Simulation summary

| Formula | Case | Functional | Remark | Initial-state Zn 1s core-level shift (CLS) from the mean Zn binding energy in the defect-free film [eV] | Defect-induced initial-state shift in the Zn 1s binding energy of the same atom [eV] |
|---|---|---|---|---|---|
| glassy InGaZnO4 | Zn atom (bonded to 4 O; 3.78 Å from the defect) at interstitial H (charge +1; as a hydroxyl; nearest metals Zn at 2.2 Å, In at 2.6 Å, Ga at 2.7 Å, In at 2.8 Å and Ga at 2.9 Å) | r2SCAN | not checked against measurements; a learned potential made the glass; without the cell's charged background, about 0.2 eV higher per unit of positive charge; with the core hole its sign may differ | 0.48 | -0.11 |